Si, F substitutional, 1 out of 32 by DFT-PBEsol -> calculated gap between filled and empty levels 0.000 eV